Computed values

We ran ωB97M-V//ωB97X-D3(BJ) on an intermediate of the gas-phase ligand exchange Rh(cod)Cp + AlH3 → RhH(cod) + AlH2Cp (singlet, with both the old and the new bonds; cod: 1,5-cyclooctadiene) (remark: not checked against measurements) and found that its enthalpy at 298 K relative to the separated reactants is -53.4 kJ/mol.
We ran r2SCAN on r2SCAN+rVV10 geometries on a surface Ta atom (bonded to H and 4 N, and to Si of the adsorbate; 0.6 Å below the adsorbate-free surface's top heavy atom) beside reacted SiH3(NiPr2) (split into C6H16NSi (on N and Ta) and H (on Ta)) on distorted form of the adsorbate-free c-TaN(100) surface (at a coverage of 0.65/nm²) (remark: the thin slab distorts; the surface is metastable, as it has a lower form; other products may be lower) and found that its Bader charge of Ta (ground state) is 1.49 e and its Bader charge of Ta (with the core hole, counting its charge) is 0.89 e.
When self-trapped holes (a peroxide at charge +2) in amorphous In-Ga-Zn oxide (In:Ga:Zn = 1:4:1) (on atoms within a few Å of an O site at the top of the valence band, originally bonded to Ga at 1.83 Å, Ga at 1.84 Å, Zn at 1.96 Å) is calculated with DD-PBE0 (remark: a learned potential made the glass; not checked against measurements, and a related check on crystals missed; one site in one model), the transition level below conduction band (+2/0) is 2.37 eV and the transition level above valence band (+2/0) is 1.69 eV.
We ran r2SCAN ΔSCF on a Ga atom (neighbours O at 1.81, 1.84, 1.90 and 2.30 Å; H at 1.69 Å; nearest metal Zn at 2.93 Å; 1.69 Å from the defect) at interstitial H (charge -1; as H on metal; nearest metals Ga at 1.7 Å, Ga at 1.7 Å, Ga at 2.8 Å, Ga at 3.1 Å and Zn at 3.3 Å) in amorphous indium gallium zinc oxide with an atomic ratio of In:Ga:Zn = 2:1:1 (remark: not checked against measurements; a learned potential made the glass; usually not the lowest form at this charge; without the cell's charged background, about 0.2 eV higher per unit of positive charge) and found that its core-level Ga 2p binding-energy shift (relative to its element's mean in the defect-free film) is 0.04 eV.
We ran r2SCAN ΔSCF on r2SCAN+rVV10 geometries on a surface Mo atom (bonded to 2 O and 10 Mo, and to I of the adsorbate; 1.2 Å below the adsorbate-free surface's top heavy atom; one of 2 alike) beside intact adsorbed HfI4 on Mo(110), with half a layer of O in threefold hollows (2×1) (coverage 0.89 per nm²) (remark: its lab check passed, but had no case like this) and found that its core-level Mo 3d5/2 binding energy (from the Fermi level, calibrated to one measured line) is 228.18 eV, its core-level Mo 3d5/2 binding-energy shift (relative to the substrate's own line) is 0.28 eV, its initial-state part of the Mo 3d5/2 shift (relative to the substrate's own line) is 0.34 eV and its final-state (screening) part of the Mo 3d5/2 shift (relative to the substrate's own line) is -0.06 eV.
When a N(Al) center in w-AlN (q = +1, S = 1/2, approximate Cs symmetry) is calculated with DD-PBE0 on HSE06 geometries, the net spin on all the Al atoms is 0.10 electrons and the net spin on all the N atoms is 0.90 electrons.
We ran r2SCAN + spin-orbit coupling + Boltzmann transport with a constant mean free path on Zr3Al4C6 (space group R-3m, #166) (at the r2SCAN equilibrium geometry) (remark: the same calculation in r2SCAN missed its lab check; may not be converged; so anisotropic that a polycrystal's value can lie far from the mean) and found that its apparent carrier density from the size of the mean Hall coefficient at 295 K is 0.637 ×10²² cm⁻³ and its Hall mobility at 295 K per nm of mean free path is 2.59 cm²/(V s).
We ran DFT-r2SCAN on the (N(O) + Si(Ga)) complex in InGaZnO4 (space group P2/m, #10) (Ga and Zn ordered in rows, charge 0, C1 symmetry, local vibrational mode: the 4th highest of 4) (remark: its lab check passed, but had no case like this) and found that its harmonic wavenumber is 775 cm-1, its harmonic wavenumber (³⁰Si in place of ²⁸Si at the defect's Si) is 767 cm-1, its harmonic wavenumber (¹⁵N in place of ¹⁴N at the defect's N) is 774 cm-1 and its harmonic wavenumber (¹⁸O in place of ¹⁶O at an O 1.68 Å from the defect's Si) is 753 cm-1.
We ran ωB97M-V//r2SCAN+rVV10 on the reaction SiHCl(g) → SiHCl* (addition to dangling bonds; the Si atom bridges the two sites) at an atom of a step's edge and a top atom bonded to it (bare Si and bare C) on H-precovered 4H-SiC(000-1) surface with bilayer steps, bare only where the reaction needs open sites (surface supercell of 2.62 nm²) (remark: not checked against measurements; other bonds change too) and found that its reaction energy (from the separated reactants to the product) is -3.30 eV.
When the reaction Ru(cyclo[C(CHCH3)CHCHCHCHCH])* → Ru* + cyclo[C(CHCH3)CHCHCHCHCH]* on Ru(10-11) is calculated with optB88-vdW//rev-vdW-DF2 (remark: this method puts whole depositions too far uphill), the reaction energy (each species adsorbed separately) is -0.23 eV.
When an antiparallel bilayer of PtS2 sliding from AbC AcB to AbC BaC stacking (at -4% biaxial strain, sites lettered from the bottom, anions in capitals) is calculated with rev-vdW-DF2 (remark: the same calculation in r2SCAN+rVV10 missed its lab check; sensitive to the choice of valence shells), the width of a shear domain wall (Frenkel-Kontorova model) is 3.08 nm.
We ran ωB97M-V/SMD//B3LYP-D4 with no outer waters on [MnCl3(H2O)2]− in water (trigonal bipyramidal, sextet) and found that its lowest Wiberg bond order from Mn to Cl is 0.30, its highest Wiberg bond order from Mn to Cl is 0.32 and its Wiberg bond order from Mn to water is 0.12.
We ran PBE0-D3(BJ) on the gas-phase reaction AlH3 → AlH + H2 and found that its magnitude of the transition state's imaginary frequency is 1209 cm-1, its shortest Al-H distance in the transition state (breaking bond) is 1.582 Å, its longest Al-H distance in the transition state (breaking bond) is 1.779 Å and its H-H distance in the transition state (forming bond) is 1.461 Å.
When solid Al(OtBu)3(C2H7N) (C2H7N has SMILES CNC) (molecular crystal, space group P21/c, 4 formula units per primitive cell, hypothetical packing copied from the Ga analogue, an ordered model of a disordered crystal) is calculated with r2SCAN-D4//rev-vdW-DF2 (remark: the same calculation in rev-vdW-DF2 missed its lab check on differences between like compounds), the static sublimation energy (no vibrations) is 105.9 kJ/mol, the sublimation enthalpy at 298 K (estimated as the static energy minus 2RT) is 101.0 kJ/mol and the D4 dispersion part of the static sublimation energy is 66.1 kJ/mol.
We ran HSE06 ΔSCF on r2SCAN geometries on Bi on Si's site next to interstitial F in diamond cubic Si (space group Fd-3m) (charge 0, atom: Si with 1 F at 1.73 Å, 3 Si at 2.36 Å and 1 Bi at 2.75 Å, 1.7 Å from the defect) (remark: such values missed their lab check; one k-point can split like atoms by about 0.3 eV; the frozen core may make Si's shifts 10 to 20% too large) and found that its core-level Si 2p binding-energy shift (relative to the perfect crystal) is 0.63 eV.
When the gas-phase reaction AlH(CH3)Cl → AlHCl + CH3 is calculated with rev-vdW-DF2//PBE0-D3(BJ) (remark: not checked against measurements), the reaction enthalpy at 298 K is 328.3 kJ/mol.
When dissociation of adsorbed SiCl2I2 into SiCl2I* and I* on Si-terminated Mo3Si(110) is calculated with r2SCAN+rVV10//rev-vdW-DF2 (remark: not checked against measurements), the reaction energy (each species adsorbed separately) is -0.42 eV.
When the gas-phase abstraction ReF6 + H → ReF5 + HF is calculated with PBE0-D3(BJ)//ωB97X-D3(BJ) (remark: the same calculation in ωB97M-V missed its lab check on transition metals' reaction enthalpies; strong spin-orbit coupling is left out), the reaction enthalpy at 298 K is -181.6 kJ/mol.
We ran HSE06-D3(BJ)//r2SCAN+rVV10 on the reaction SnH4(g) + H* → SnH3* + H2(g) (exchange with a surface group; the two bonds swap partners) at a surface Ge atom on H-covered Ge(111) (1.25 nm² cell) (remark: not checked against measurements; other bonds change too; the product isn't quite the equation's) and found that its reverse barrier (from the adsorbed products) is 1.28 eV.
We ran r2SCAN-D4//ωB97X-D3(BJ) on the gas-phase dissociative electron attachment e⁻ + SbCl2(SMe) → SbCl(SMe)⁻ + Cl (remark: not checked against measurements) and found that its thermochemical threshold energy at 0 K is 1.62 eV.
When Nd-doped wurtzite GaN with Nd on 4.17% of cation sites (zero stress, single Ga46Nd2N48 SQS, monodomain state) is calculated with r2SCAN+rVV10 (remark: not checked against measurements), the elastic constant C11 is 337 GPa, the elastic constant C12 is 134 GPa, the elastic constant C13 is 103 GPa, the elastic constant C33 is 369 GPa and the elastic constant C44 is 88 GPa.
We ran r2SCAN + defect scattering theory on Ni on Si's site in VSi2 (space group P6222) (remark: not checked against measurements; only the initial slope, as a whole at.% may add far less) and found that its residual resistivity in the dilute limit (averaged over directions) is 54.3 μΩ cm per at.%, its residual resistivity in the dilute limit (along a) is 64.8 μΩ cm per at.% and its residual resistivity in the dilute limit (along c) is 33.1 μΩ cm per at.%.
When a Zn atom (bonded to 4 O; 3.91 Å from the defect) at interstitial H (charge -1; as H on metal; nearest metals In at 1.9 Å, In at 2.1 Å, In at 3.0 Å, Zn at 3.3 Å and Ga at 3.6 Å) in amorphous indium gallium zinc oxide with an atomic ratio of In:Ga:Zn = 4:2:3 is calculated with DFT-r2SCAN (remark: such values missed their lab check; a learned potential made the glass; usually not the lowest form at this charge), the quadrupole coupling C_Q of ⁶⁷Zn is 32.9 MHz and the field-gradient asymmetry η is 0.31.
We ran DFT-r2SCAN on a Zn atom (bonded to 4 O at 1.98 to 1.99 Å) in amorphous indium gallium zinc oxide with an atomic ratio of In:Ga:Zn = 2:3:1 (pristine, quenched model 2) (remark: such values missed their lab check; a learned potential made the glass) and found that its quadrupole coupling C_Q of ⁶⁷Zn is 3.0 MHz and its field-gradient asymmetry η is 0.50.
When an N dangling bond (backed by two Si) near the interface of Si3N4 on the polar faces of GaN (2.7 Å into the amorphous Si3N4 from interface 1, the Ga face, (0001), of GaN against Si3N4, total charge 0, reaction: N-H + H′2 → N-H′ + HH′) is calculated with RPBE (remark: one path at one site in one model; the bonds that change differ from those named; more than one step, with one saddle converged; not checked against measurements), the forward barrier is 0.17 eV and the reverse barrier is 1.28 eV.
We ran rev-vdW-DF2 on r2SCAN+rVV10 geometries on the reaction Si-Si + H2O → Si-OH + H-Si of one molecule with one Si-Si bond in amorphous hydrogenated silicon-rich nitride (SiN:H) with 13 atomic percent hydrogen (simulation cell Si52N56H16) (at one 2.37 Å bond picked for a low product, with the attacked Si bonded to 3 N and 1 Si, and the leaving Si to 3 N and 1 Si at angles of 98°, 98° and 117° to the bond) (remark: the same calculation in r2SCAN+rVV10 missed its lab check on reaction energies; the glass is a bond-switching model) and found that its reaction energy (from the free gas and the empty glass, negative if favourable) is -2.77 eV.
We ran CCSD(T)//ωB97X-D3(BJ) on the SeO + Cl⁺ + 2e⁻ channel in the electron ionization of gas-phase SeOCl (remark: not checked against measurements) and found that its thermochemical threshold energy at 0 K is 15.14 eV.
When solid W(C4H6)(C5H5)(allyl) (C4H6 has SMILES C=CC=C) (molecular crystal, sp. gr. P21/c, Z(primitive) = 4, assumed isotypic with the Mo analogue) is calculated with PBE0-D4//rev-vdW-DF2 (remark: the same calculation in rev-vdW-DF2 missed its lab check on differences between like compounds), the static sublimation energy (no vibrations) is 87.9 kJ/mol, the sublimation enthalpy at 298 K (estimated as the static energy minus 2RT) is 82.9 kJ/mol and the D4 dispersion part of the static sublimation energy is 97.2 kJ/mol.
When acid hydrolysis of the Si-O bond in Si(OH)3-OB(OH)2 (a borosilicate glass cluster model) with H3O⁺ in aqueous solution (3 additional explicit H₂O, etchant at 1 mol L⁻¹, associative reaction path) is calculated with PBE0-D3(BJ)/SMD//B3LYP-D4 (remark: this method missed its lab check; probably too high, as the hydronium must stay beside the bond), the Gibbs energy barrier at 25 °C (largest rise from the reactants or any minimum reached first) is 83.6 kJ/mol and the log10 of the Eyring rate per bond in s⁻¹ (25 °C, 1 mol/L of etchant) is -1.9.
We ran rev-vdW-DF2 on Pt(CH3)* + H* → Pt* + CH4* on the Si-terminated PtSi(011) surface (lattice parameters b < a < c) (remark: the saddle is only one stage's, and another may be higher; DFT didn't follow the whole path) and found that its Pt-C distance in the transition state (breaking bond) is 2.18 Å, its C-H distance in the transition state (forming bond) is 1.55 Å, its magnitude of the transition state's imaginary frequency (rigid slab) is 753 cm-1, its net Bader charge on the adsorbate in the transition state is -0.50 e and its zero-point correction to the forward barrier is -0.03 eV.
When the gas-phase reaction Ir(MeCp)(C2H4)2 → Ir(C2H4)2 + MeCp is calculated with PBE0-D3(BJ) (remark: not checked against measurements), the bond dissociation enthalpy at 298 K is 347.0 kJ/mol and the reaction entropy at 298 K and 1 bar is 207 J/(mol K).
We ran r2SCAN+rVV10 on the noncentrosymmetric orthorhombic Pca2₁ polymorph of HfO2 ((111) film, -2% biaxial strain, single domain, axis 1 = long axis, axis 3 ∥ P (fluorite reference)) (remark: not checked against measurements) and found that its piezoelectric constant d33,f of a clamped film (along its normal) is -2.49 pm/V.